We ran LAK on r2SCAN geometries on a Ga atom (bonded to 5 O; 3.69 Å from the defect) at an O vacancy (charge +2; the missing O was bonded to 2 In and 2 Zn; nearest metals In at 2.0 Å, Zn at 2.4 Å, In at 2.7 Å, Zn at 2.8 Å and In at 3.4 Å) in amorphous In-Ga-Zn-O (In:Ga:Zn = 4:1:1) (remark: such values missed their lab check; a learned potential made the glass; includes a lasting rearrangement of the glass) and found that its C_Q (e²qQ/h) of ⁷¹Ga is 19.2 MHz.
When an O atom (bonded to 3 In and 1 Zn; 3.08 Å from the defect) at an O vacancy holding two H (charge 0; as two H on metals; the missing O was bonded to 1 In and 3 Zn; nearest metals Zn at 1.9 Å, Zn at 2.1 Å, In at 2.1 Å, Zn at 2.8 Å and Zn at 3.3 Å) in amorphous In-Ga-Zn oxide (In:Ga:Zn = 3:1:1) is calculated with HSE06 on r2SCAN geometries (remark: such values missed their lab check; a learned potential made the glass), the ¹⁷O quadrupole coupling constant (C_Q) is -2.26 MHz.
When an O vacancy near the interface of m-HfO₂(001) on a-SiO₂ (0.2 Å into the monoclinic HfO2 from interface 1, total charge +2, reaction: H in the O vacancy + H on a nearby anion → the vacancy + H2) is calculated with r2SCAN meta-GGA (remark: one path at one site in one model; the bonds that change differ from those named; may include a change elsewhere in the stack; not checked against measurements), the ΔE_rxn is -1.72 eV.
We ran PW6B95-D3(BJ)//ωB97X-D3(BJ) on the gas-phase protolysis Cu(acac)2 + N2H4 → Cu(NH2NH)(acac) + Hacac (Hacac: acetylacetone (enol), acac: acetylacetonate) (remark: the same calculation in ωB97M-V missed its lab check on activation energies; the saddle lies below the separated products) and found that its doublet TS enthalpy relative to isolated reactants (T = 298 K) is 52.3 kJ/mol.